Compound	Symmetry	System	Method	min. optical phonon freq. at Γ (imag. as negative) [cm^-1]
Au2CuSn	R3m	ε_biax = -1.5% in the (10-10) plane	DFT-PBEsol	72.87
ScHf3Ta2	P-62m	-	MACE-MPA-0 (machine-learned potential)	39.85